Calculated properties

Formula; Symmetry; System; Theory; Remark; Result
CuLi6B4O10; No. 1; neutral Cu on the B site (site 2 of 4), 42-atom cell, from the pure elements; BEEF-vdW; doubtful: it includes the strain energy of another functional's geometry; defect formation energy 6.55 eV
Sn2In3NiY3; No. 189; -; SevenNet-0 (machine-learned potential); -; "C44 15.79 GPa; ν_H 0.417; v_L (polycrystal) 3.183 km s⁻¹; aggregate shear-wave velocity V_S 1.198 km s⁻¹; Debye temperature from elastic constants 139.7 K"
alpha-PdTi; -; Ti-site Nb, 1 in 16; r2SCAN+SOC; -; N(E) within ~0.4 eV of E_F 1.048 states/eV per atom
Ba3CaMg4; P4/mmm; Mn substituting for Mg (9-fold site), 1 in 16; BEEF-vdW; doubtful: it includes the strain energy of another functional's geometry; energy of substitution 1.20 eV
Cs6RbKAu4P4; Cm; -; PET-MAD-S 1.6 (machine-learned potential); -; "aggregate shear-wave velocity V_S 1.087 km s⁻¹; Debye temperature from elastic constants 112.3 K"
SnZnAg2O4; No. 7; -; PBEsol; -; cell volume per atom 14.8 A^3/atom
Ge3Si4C3; No. 8; neutral Ge vacancy (next to 4 Si), 30-atom cell, from the pure elements; r2SCAN; doubtful: two programs disagree under PBEsol; defect formation energy 0.26 eV
Hg2PCl2; No. 12; Hg-site Cu (next to 1 Cl and 1 P), 1 in 12; LDA; -; "theoretical max. energy gap near E_F 0.987 eV; theoretical energy separation between the highest filled and lowest empty states 0.116 eV"
Al6Zn2Ag3; No. 166; -; r2SCAN; -; N(E) within ~0.4 eV of E_F 0.313 states/eV per atom
(010) NiMo2W3 surface; No. 38; 9.7 Å film; r2SCAN+rVV10; -; surface energy σ 3.65 J m-2
Nb7C3N4; No. 187; C-site B (site 2 of 2), 16.7% B; WC; -; N(E) within ~0.4 eV of E_F 0.478 states/eV per atom
Sr2CdBiSb; Cmc21; -; HSE06; -; cell volume per atom 34.7 A^3/atom